First-principles data

Ti3ZrSi8 (Pmm2)
functional: MACE-MPA-0 (machine-learned potential)
heat of formation: -0.58 eV per atom

Be2CaGe2 (P4/nmm)
functional: PET-MAD-S 1.6 (machine-learned potential)
heat of formation: -0.30 eV per atom